Task: estimate the HSE result for the Cu-Sc pair (Cu_i–Sc_Hf) in monoclinic HfO2 [P21/c] (charge +1, spin 1/2, about C1 symmetry, nucleus: Sc with 7 O at 2.05 to 2.33 Å and 1 Cu at 2.51 Å, part of the defect, 2.51 Å from the atom with the most spin) (remark: transition-metal guests' couplings missed their lab check).
Answer: isotropic ⁴⁵Sc hyperfine coupling a -5.02 MHz and axial ⁴⁵Sc hyperfine coupling b (A∥ = a + 2b) 0.33 MHz